rev-vdW-DF2 run on adsorbed OH on the mixed Ru/Si-terminated (110) surface of CsCl-type RuSi with a precoverage of 14.4 Si atoms per nm², 0.97 nm² of surface per periodic cell (remark: the surface itself rearranges; an adsorbed state may be short-lived) finished: minimum bond length from adsorbed-species oxygen to surface silicon = 1.67 Å, length of the O–H bond in the adsorbed state = 0.97 Å